Computed values

r2SCAN+rVV10 with HSE06 band edges gives LaNbO4 (110) grown on TiNb3O6 (11-20), coincidence cell 2 a valence offset (film less substrate) of -1.28 eV and a conduction offset (film less substrate) of 2.64 eV.